Simulation summary

SmPS4 (I41/acd); DFT-r2SCAN; 5d-projected electron count per Sm site in the occupied bands 1.7; 3p-projected electron count per P site in the occupied bands 2.8; 3p-projected electron count per S site in the occupied bands 4.6; normalized first moment of the occupied S 3p projected density of states about the VBM -2.19 eV
Ce12Re5C15 (P-62m); DFT-r2SCAN; 2p-projected electron count per C site in the occupied bands 3.1; EF-referenced center of mass of the occupied C 2p partial DOS -3.52 eV
Y6Bi2AsTe3 (C2/m); r²SCAN+rVV10; 4d-projected electron count per Y site in the occupied bands 2.1; 6s-projected electron count per Bi site in the occupied bands 1.6; EF-referenced center of mass of the occupied Bi 6s partial DOS -11.47 eV; 6p-projected electron count per Bi site in the occupied bands 3.9; EF-referenced center of mass of the occupied Bi 6p partial DOS -2.86 eV; 4s-projected electron count per As site in the occupied bands 1.5
YBi2NiO6 (R3); r²SCAN+U; 3d-projected electron count per Ni site in the occupied bands 8.2; normalized first moment of the occupied Ni 3d projected density of states about the VBM -3.03 eV; 2p-projected electron count per O site in the occupied bands 5.0; normalized first moment of the occupied O 2p projected density of states about the VBM -2.87 eV
CaIrZnGa (Amm2); DFT-r2SCAN; 5d-projected electron count per Ir site in the occupied bands 8.5; EF-referenced center of mass of the occupied Ir 5d partial DOS -2.50 eV; 3d-projected electron count per Zn site in the occupied bands 10; EF-referenced center of mass of the occupied Zn 3d partial DOS -7.23 eV; 4s-projected electron count per Ga site in the occupied bands 1.4; EF-referenced center of mass of the occupied Ga 4s partial DOS -6.59 eV
TcH3C2O2Cl2 (P-1); r²SCAN+rVV10; 4d-projected electron count per Tc site in the occupied bands 5.3; normalized first moment of the occupied Tc 4d projected density of states about the VBM -3.02 eV; 1s-projected electron count per H site in the occupied bands 0.6; normalized first moment of the occupied H 1s projected density of states about the VBM -4.80 eV; 2p-projected electron count per C site in the occupied bands 2.4; normalized first moment of the occupied C 2p projected density of states about the VBM -5.19 eV
Mg2ZnIn3 (Cm); DFT-r2SCAN; 3d-projected electron count per Zn site in the occupied bands 10; EF-referenced center of mass of the occupied Zn 3d partial DOS -7.69 eV; 5s-projected electron count per In site in the occupied bands 1.4; EF-referenced center of mass of the occupied In 5s partial DOS -5.40 eV; 5p-projected electron count per In site in the occupied bands 2.6; EF-referenced center of mass of the occupied In 5p partial DOS -3.19 eV
SrCa3Au2 (C2/m); DFT-r2SCAN; 5d-projected electron count per Au site in the occupied bands 9.9; EF-referenced center of mass of the occupied Au 5d partial DOS -4.74 eV
Mg2NiIr3Ge4 (P-4m2); DFT-r2SCAN; 3d-projected electron count per Ni site in the occupied bands 8.9; EF-referenced center of mass of the occupied Ni 3d partial DOS -2.29 eV; 5d-projected electron count per Ir site in the occupied bands 8.2; EF-referenced center of mass of the occupied Ir 5d partial DOS -3.51 eV; 4s-projected electron count per Ge site in the occupied bands 1.4; EF-referenced center of mass of the occupied Ge 4s partial DOS -9.92 eV
TiV3Sb2(PO4)6 (P1); r²SCAN+U; 3d-projected electron count per Ti site in the occupied bands 2.0; normalized first moment of the occupied Ti 3d projected density of states about the VBM -3.44 eV; 3d-projected electron count per V site in the occupied bands 3.0; normalized first moment of the occupied V 3d projected density of states about the VBM -3.31 eV; 5s-projected electron count per Sb site in the occupied bands 1.8; normalized first moment of the occupied Sb 5s projected density of states about the VBM -8.65 eV
Na2Cr2AsSe6 (C2/m); DFT-r2SCAN; 3d-projected electron count per Cr site in the occupied bands 4.7; normalized first moment of the occupied Cr 3d projected density of states about the VBM -2.08 eV; 4s-projected electron count per As site in the occupied bands 1.8; normalized first moment of the occupied As 4s projected density of states about the VBM -10.66 eV; 4p-projected electron count per As site in the occupied bands 2.7; 4p-projected electron count per Se site in the occupied bands 4.6
BaAgTaS4 (P21/m); r²SCAN+rVV10; 4d-projected electron count per Ag site in the occupied bands 9.8; normalized first moment of the occupied Ag 4d projected density of states about the VBM -3.00 eV; 5p-projected electron count per Ba site in the occupied bands 6.0; normalized first moment of the occupied Ba 5p projected density of states about the VBM -12.56 eV; 5d-projected electron count per Ta site in the occupied bands 3.7; 3p-projected electron count per S site in the occupied bands 4.8
Co3RhPd (Cmcm); DFT-r2SCAN; 3d-projected electron count per Co site in the occupied bands 7.7; EF-referenced center of mass of the occupied Co 3d partial DOS -2.86 eV; 4d-projected electron count per Rh site in the occupied bands 8.4; EF-referenced center of mass of the occupied Rh 4d partial DOS -2.81 eV; 4d-projected electron count per Pd site in the occupied bands 9.3; EF-referenced center of mass of the occupied Pd 4d partial DOS -3.32 eV
Ba2Pd4AgBi3 (P-4m2); r²SCAN+rVV10; 5p-projected electron count per Ba site in the occupied bands 6.0; EF-referenced center of mass of the occupied Ba 5p partial DOS -13.57 eV; 4d-projected electron count per Pd site in the occupied bands 9.5; EF-referenced center of mass of the occupied Pd 4d partial DOS -2.80 eV; 4d-projected electron count per Ag site in the occupied bands 9.9; EF-referenced center of mass of the occupied Ag 4d partial DOS -4.52 eV
CoFeCrO4 (P41); r²SCAN+U; 3d-projected electron count per Co site in the occupied bands 7.2; normalized first moment of the occupied Co 3d projected density of states about the VBM -2.54 eV; 3d-projected electron count per Fe site in the occupied bands 5.7; normalized first moment of the occupied Fe 3d projected density of states about the VBM -5.75 eV; 3d-projected electron count per Cr site in the occupied bands 4.1; normalized first moment of the occupied Cr 3d projected density of states about the VBM -2.28 eV
CsHg2S2Cl (Pmmn); r²SCAN+rVV10; 5p-projected electron count per Cs site in the occupied bands 6.0; normalized first moment of the occupied Cs 5p projected density of states about the VBM -7.26 eV; 5d-projected electron count per Hg site in the occupied bands 9.9; normalized first moment of the occupied Hg 5d projected density of states about the VBM -6.15 eV; 3p-projected electron count per S site in the occupied bands 4.9; 3p-projected electron count per Cl site in the occupied bands 5.8
Ba3SbP (P21/c); r²SCAN+rVV10; 3p-projected electron count per P site in the occupied bands 5.0; normalized first moment of the occupied P 3p projected density of states about the VBM -0.84 eV
Ti2TaPd8 (C2/m); DFT-r2SCAN; 3d-projected electron count per Ti site in the occupied bands 2.7; EF-referenced center of mass of the occupied Ti 3d partial DOS -2.45 eV; 5d-projected electron count per Ta site in the occupied bands 3.7; EF-referenced center of mass of the occupied Ta 5d partial DOS -3.06 eV; 4d-projected electron count per Pd site in the occupied bands 9.2; EF-referenced center of mass of the occupied Pd 4d partial DOS -3.44 eV
Cr4AlB6 (Cmmm); DFT-r2SCAN; 3d-projected electron count per Cr site in the occupied bands 5.2; EF-referenced center of mass of the occupied Cr 3d partial DOS -2.68 eV; 3p-projected electron count per Al site in the occupied bands 2.0; EF-referenced center of mass of the occupied Al 3p partial DOS -4.46 eV; 2p-projected electron count per B site in the occupied bands 2.6; EF-referenced center of mass of the occupied B 2p partial DOS -5.88 eV
SnGeSe3 (P21/c); r²SCAN+rVV10; 5s-projected electron count per Sn site in the occupied bands 1.9; normalized first moment of the occupied Sn 5s projected density of states about the VBM -5.37 eV; 5p-projected electron count per Sn site in the occupied bands 1.7; 4s-projected electron count per Ge site in the occupied bands 1.3; normalized first moment of the occupied Ge 4s projected density of states about the VBM -9.81 eV; 4p-projected electron count per Ge site in the occupied bands 2.2
HfZrNi (Cm); DFT-r2SCAN; 5d-projected electron count per Hf site in the occupied bands 3.1; EF-referenced center of mass of the occupied Hf 5d partial DOS -1.86 eV; 4d-projected electron count per Zr site in the occupied bands 3.2; EF-referenced center of mass of the occupied Zr 4d partial DOS -1.79 eV; 3d-projected electron count per Ni site in the occupied bands 8.8; EF-referenced center of mass of the occupied Ni 3d partial DOS -2.47 eV
TaNb12Rh3 (Pmmm); DFT-r2SCAN; 5d-projected electron count per Ta site in the occupied bands 3.9; EF-referenced center of mass of the occupied Ta 5d partial DOS -1.91 eV; 4d-projected electron count per Nb site in the occupied bands 4.2; EF-referenced center of mass of the occupied Nb 4d partial DOS -2.12 eV; 4d-projected electron count per Rh site in the occupied bands 8.1; EF-referenced center of mass of the occupied Rh 4d partial DOS -3.14 eV
RaLaCl4 (C2/c); r²SCAN+rVV10; 5d-projected electron count per La site in the occupied bands 1.7; EF-referenced center of mass of the occupied La 5d partial DOS -4.29 eV; 4f-projected electron count per La site in the occupied bands 0.2; EF-referenced center of mass of the occupied La 4f partial DOS -3.30 eV; 3p-projected electron count per Cl site in the occupied bands 5.6; EF-referenced center of mass of the occupied Cl 3p partial DOS -6.63 eV
Mg4Ga2N (I41/amd); DFT-r2SCAN; 4s-projected electron count per Ga site in the occupied bands 1.4; EF-referenced center of mass of the occupied Ga 4s partial DOS -6.30 eV; 4p-projected electron count per Ga site in the occupied bands 3.2; EF-referenced center of mass of the occupied Ga 4p partial DOS -2.72 eV; 2p-projected electron count per N site in the occupied bands 5.0; EF-referenced center of mass of the occupied N 2p partial DOS -4.11 eV